Within GGA-PBE, cubic Ca3MgF8 (Pm-3m) (remark: doubtful: it includes the strain energy of another functional's geometry) is found to have an energy of mixing from CaF2 and MgF2 in the Fm-3m structure of 28.82 meV/atom.